Calculations on Ca2IrO4 in I41/acd, no. 142 with r²SCAN yield a ⟨q_Bader⟩(Ca) of 1.59 e, a ⟨q_Bader⟩(Ir) of 1.74 e and a ⟨q_Bader⟩(O) of -1.23 e.
Calculations on Sc3AlTe6 in Cmc21, no. 36 with r²SCAN+rVV10 yield a ⟨q_Bader⟩(Sc) of 1.68 e, a ⟨q_Bader⟩(Al) of 1.99 e and a ⟨q_Bader⟩(Te) of -1.17 e.
With r²SCAN, we obtain for ZrAu4Al3 in R-3m, no. 166 a ⟨q_Bader⟩(Zr) of 1.72 e, a ⟨q_Bader⟩(Au) of -1.77 e and a ⟨q_Bader⟩(Al) of 1.79 e.
Calculations on Ba2Pt3AuSb4 in P-4m2, no. 115 with r²SCAN+rVV10 yield a ⟨q_Bader⟩(Ba) of 1.30 e, a ⟨q_Bader⟩(Pt) of -1.02 e, a ⟨q_Bader⟩(Au) of -0.63 e and a ⟨q_Bader⟩(Sb) of 0.27 e.
Calculations on CeAg3Br8 in R-3m, no. 166 with r²SCAN+rVV10 yield a ⟨q_Bader⟩(Ag) of 0.58 e, a ⟨q_Bader⟩(Ce) of 2.04 e and a ⟨q_Bader⟩(Br) of -0.47 e.
With r²SCAN+rVV10, we obtain for K2Ga2Se3 in C2/m, no. 12 a ⟨q_Bader⟩(K) of 0.80 e, a ⟨q_Bader⟩(Ga) of 0.75 e and a ⟨q_Bader⟩(Se) of -1.03 e.
Calculations on Li4InBr5 in P3m1 with r²SCAN+rVV10 yield a ⟨q_Bader⟩(Li) of 0.90 e, a ⟨q_Bader⟩(In) of 0.68 e and a ⟨q_Bader⟩(Br) of -0.85 e.
With r²SCAN, we obtain for Ru6Al5As in Immm a ⟨q_Bader⟩(Ru) of -1.72 e, a ⟨q_Bader⟩(Al) of 2.08 e and a ⟨q_Bader⟩(As) of -0.06 e.
Calculations on BaPtSn2Ge in I4mm, no. 107 with r²SCAN yield a ⟨q_Bader⟩(Ba) of 1.27 e, a ⟨q_Bader⟩(Pt) of -1.29 e, a ⟨q_Bader⟩(Sn) of 0.21 e and a ⟨q_Bader⟩(Ge) of -0.40 e.
Calculations on LaNi6Sn6 in Immm, no. 71 with r²SCAN yield a ⟨q_Bader⟩(La) of 1.28 e, a ⟨q_Bader⟩(Ni) of -0.29 e and a ⟨q_Bader⟩(Sn) of 0.08 e.
Calculations on C11H16Cl2N2O2Zn in P-1, no. 2 with r²SCAN+rVV10 yield a ⟨q_Bader⟩(N) of -1.22 e, a ⟨q_Bader⟩(H) of 0.15 e, a ⟨q_Bader⟩(Zn) of 1.22 e, a ⟨q_Bader⟩(C) of 0.24 e, a ⟨q_Bader⟩(O) of -1.21 e and a ⟨q_Bader⟩(Cl) of -0.69 e.
With r²SCAN, we obtain for Ca3Y5S8 in R-3m, no. 166 a ⟨q_Bader⟩(Ca) of 1.43 e, a ⟨q_Bader⟩(Y) of 1.78 e and a ⟨q_Bader⟩(S) of -1.65 e.
With r²SCAN, we obtain for Sc4GeN2S in P-6m2, no. 187 a ⟨q_Bader⟩(Sc) of 1.68 e, a ⟨q_Bader⟩(Ge) of -1.29 e, a ⟨q_Bader⟩(N) of -2.00 e and a ⟨q_Bader⟩(S) of -1.42 e.
With r²SCAN, we obtain for K4Mg3F10 in I4/mmm, no. 139 a ⟨q_Bader⟩(K) of 0.89 e, a ⟨q_Bader⟩(Mg) of 1.79 e and a ⟨q_Bader⟩(F) of -0.89 e.
Calculations on Fe4GeAs3 in Pm, no. 6 with r²SCAN yield a ⟨q_Bader⟩(Fe) of 0.40 e, a ⟨q_Bader⟩(Ge) of -0.13 e and a ⟨q_Bader⟩(As) of -0.49 e.
Calculations on AuNpI5 in C2/c, no. 15 with r²SCAN+rVV10 yield a ⟨q_Bader⟩(Au) of -0.06 e, a ⟨q_Bader⟩(Np) of 1.85 e and a ⟨q_Bader⟩(I) of -0.36 e.
With r²SCAN, we obtain for Hf3Pt3As4 in I-43d, no. 220 a ⟨q_Bader⟩(Hf) of 1.92 e, a ⟨q_Bader⟩(Pt) of -1.29 e and a ⟨q_Bader⟩(As) of -0.47 e.
Calculations on Mg2Pt5Ga in Pbam with r²SCAN yield a ⟨q_Bader⟩(Mg) of 1.65 e, a ⟨q_Bader⟩(Pt) of -0.81 e and a ⟨q_Bader⟩(Ga) of 0.75 e.
With r²SCAN+U, we obtain for BaAgPuO5 in C2/c, no. 15 a ⟨q_Bader⟩(Ag) of 0.73 e, a ⟨q_Bader⟩(Ba) of 1.65 e, a ⟨q_Bader⟩(Pu) of 2.73 e and a ⟨q_Bader⟩(O) of -1.02 e.
Calculations on Rb3FeSe4 in C2, no. 5 with r²SCAN+rVV10 yield a ⟨q_Bader⟩(Rb) of 0.80 e, a ⟨q_Bader⟩(Fe) of 0.99 e and a ⟨q_Bader⟩(Se) of -0.85 e.
With r²SCAN, we obtain for Ca2BiF in P4/nmm, no. 129 a ⟨q_Bader⟩(Ca) of 1.47 e, a ⟨q_Bader⟩(Bi) of -2.01 e and a ⟨q_Bader⟩(F) of -0.93 e.
With r²SCAN+rVV10, we obtain for Hg3TeSe2 in Cc, no. 9 a ⟨q_Bader⟩(Hg) of 0.34 e, a ⟨q_Bader⟩(Te) of -0.15 e and a ⟨q_Bader⟩(Se) of -0.43 e.
With r²SCAN+rVV10, we obtain for Cs2LiGdCl6 in Fm-3m, no. 225 a ⟨q_Bader⟩(Cs) of 0.87 e, a ⟨q_Bader⟩(Li) of 0.92 e, a ⟨q_Bader⟩(Gd) of 2.08 e and a ⟨q_Bader⟩(Cl) of -0.79 e.
Calculations on ScPdPtCu in I-4m2, no. 119 with r²SCAN yield a ⟨q_Bader⟩(Sc) of 1.67 e, a ⟨q_Bader⟩(Pd) of -0.58 e, a ⟨q_Bader⟩(Pt) of -1.12 e and a ⟨q_Bader⟩(Cu) of 0.03 e.
Calculations on Nb4VGa3 in I4/mcm, no. 140 with r²SCAN yield a ⟨q_Bader⟩(Nb) of 0.63 e, a ⟨q_Bader⟩(V) of 0.62 e and a ⟨q_Bader⟩(Ga) of -1.04 e.
With r²SCAN, we obtain for ScHf5Zr2 in Fmm2, no. 42 a ⟨q_Bader⟩(Sc) of 1.23 e, a ⟨q_Bader⟩(Hf) of -0.38 e and a ⟨q_Bader⟩(Zr) of 0.34 e.
Calculations on Ca2InBi5 in Cmmm, no. 65 with r²SCAN+rVV10 yield a ⟨q_Bader⟩(Ca) of 1.36 e, a ⟨q_Bader⟩(In) of -0.03 e and a ⟨q_Bader⟩(Bi) of -0.54 e.
With r²SCAN, we obtain for La8CO4N3 in R-3m a ⟨q_Bader⟩(La) of 1.69 e, a ⟨q_Bader⟩(C) of -2.05 e, a ⟨q_Bader⟩(O) of -1.47 e and a ⟨q_Bader⟩(N) of -1.85 e.
Calculations on BaNiSi3 in I4mm, no. 107 with r²SCAN yield a ⟨q_Bader⟩(Ba) of 1.17 e, a ⟨q_Bader⟩(Ni) of -0.55 e and a ⟨q_Bader⟩(Si) of -0.21 e.
With r²SCAN, we obtain for VSi in P213 a ⟨q_Bader⟩(V) of 0.83 e and a ⟨q_Bader⟩(Si) of -0.83 e.
Calculations on Ta3C2 in P-3m1, no. 164 with r²SCAN yield a ⟨q_Bader⟩(Ta) of 1.34 e and a ⟨q_Bader⟩(C) of -2.00 e.
Calculations on In2Ga6Al in Cmmm with r²SCAN yield a ⟨q_Bader⟩(In) of 0.21 e, a ⟨q_Bader⟩(Ga) of -0.27 e and a ⟨q_Bader⟩(Al) of 1.18 e.